Computed values

Formula  Symmetry  System  Theory  Remark  Result
HfMg<sub>2</sub>O<sub>4</sub>  C2/m  Dy<sub>Mg</sub> center  r2SCAN with HSE06 band edges  further charges may be stable  unpaired electrons outside 4f shells (charge +1) 0.00; unpaired electrons outside 4f shells (charge 0) 1
4H-ZnS  P63mc  S on Zn's site, site 2b at 1/3 2/3 0.25  r2SCAN with HSE06 band edges  -  zero phonon line (hole capture at charge -1) 1.96 eV; relaxation energy (hole capture at charge -1) 0.94 eV; mean phonon energy (hole capture at charge -1) 19 meV; lower bound on the Huang Rhys factor (hole capture at charge -1) 48.6; classical barrier to nonradiative capture (hole capture at charge -1) 0.27 eV; emission peak if radiative (hole capture at charge -1) 1.01 eV
In5RhPr  P4/mmm  dilute Cu dopant  r2SCAN  it replaces Rh; with a chemical potential of -1.67 eV for the replaced atom  heat of solution from its element -0.02 eV
niocalite NbCa<sub>7</sub>Si<sub>4</sub>O<sub>17</sub>F  -  Vac<sub>Ca</sub> center, site at 0 0.12 0, multiplicity 2, Wyckoff letter a  DD-RSH-CAM  -  transition level above valence band (-1/-2) 3.05 eV; transition level below conduction band (-1/-2) 4.82 eV
BaLaAgSe2S  Cmcm  S vacancy  r2SCAN+rVV10 with HSE06 band edges  further charges may be stable  zero phonon line (electron capture at charge +2) 1.36 eV; relaxation energy (electron capture at charge +2) 0.43 eV; mean phonon energy (electron capture at charge +2) 15 meV; lower bound on the Huang Rhys factor (electron capture at charge +2) 29.2; classical barrier to nonradiative capture (electron capture at charge +2) 0.51 eV; emission peak if radiative (electron capture at charge +2) 0.93 eV
Nb<sub>3</sub>TeI<sub>7</sub>  P3m1  Vac<sub>Te</sub> center, chemical potential limit: equilibrium with host decomposition phases  r2SCAN+rVV10 with HSE06 band edges  -  formation energy with Fermi level in mid gap 2.47 eV
InGeTe3  R-3  (10-14) surface, ending in Te over InTe and Ge  r2SCAN+rVV10  -  outer atoms move out from slab middle (Te) -0.08 Å
InCuSiS<sub>4</sub>  I-4  Al<sub>Si</sub> center, at the chemical potential limit most favorable to the defect  r2SCAN with HSE06 band edges  -  formation energy with Fermi level in mid gap 0.19 eV